Cu₂GeTe₃ in No. 44, [001] axis strained uniaxially by -0.5% | DFT (r2SCAN) | D(E) averaged from about 0.2 eV below to about 0.2 eV above EF 0.157 states/eV per atom
InAlSb2 in P-4m2, at 2 GPa | MACE-MPA-0 (machine-learned potential) | average volume per atom 32 Å3/atom
Ti₄SnSb in No. 187 | DFT (LDA) | calculated VBM–CBM gap 0.0 eV
Zn₂SeTe in No. 160, ordered R3m structure with 38% unlike-atom pairs | hybrid DFT (HSE06) | average volume per atom 26 Å3/atom
LaY3Ge2Mo2O16 in C2, +3% biaxial strain in the (010) plane | DFT (r2SCAN) | calculated VBM–CBM gap 2.6 eV
Sn2Si5C in I-4 | DFT (PBEsol) | average volume per atom 20 Å3/atom
Ta2In2O2BrCl7 in P1 | rev-vdW-DF2 (remark: doubtful) | electron effective mass 0.84 m₀
InAl₅As₄P₂ in No. 156, at 2 GPa | DFT (PBEsol) | median energy of optical transitions 4.330 eV
MnAlSi in No. 129 | PET-OMat-S (machine-learned potential) (remark: without LO-TO splitting) | highest-frequency Γ mode without LO–TO splitting 417 cm⁻¹
scheelite-type KTcO₄ in No. 88, biaxially strained by +0.8% in the (001) plane | DFT (PBEsol) (remark: doubtful) | harmonic mean of the directional hole effective masses 5.157 m₀
Ni₂AuAgIn₄ in No. 10 | DFT (r2SCAN) | ⟨dNN⟩ (In site, 6-fold coordination) 2.754 angstrom
SnCdTe₂ in No. 160 | DFT (PBEsol) | formation energy per atom -0.1 eV atom⁻¹
Lu₂ZrTaN₄ in No. 10 | SevenNet-0 (machine-learned potential) | shear modulus (VRH average) 93.43 GPa | Young's modulus (Voigt–Reuss–Hill average) 246.1 GPa | Hill-averaged Poisson ratio 0.317 | polycrystalline longitudinal sound velocity 5.495 km/s | polycrystalline transverse sound velocity 2.845 km/s | Debye temperature (elastic) 411.9 K
Fe2PdAlC in P4/mmm | DFT (PBEsol) | density 7.467 g/cc | ⟨dNN⟩ 2.056 angstrom | lattice constant a 3.724 angstrom | c-axis lattice parameter 4.123 angstrom | ⟨dNN⟩ (Pd site, 2-fold coordination) 2.061 angstrom
HfMnAu6 in C2/m | hybrid DFT (HSE06) | calculated VBM–CBM gap 0.0 eV
Mo₃Ag₄Cu in No. 10 | MS1 (remark: doubtful: it includes the strain energy of another functional's geometry) | formation energy per atom 0.5 eV atom⁻¹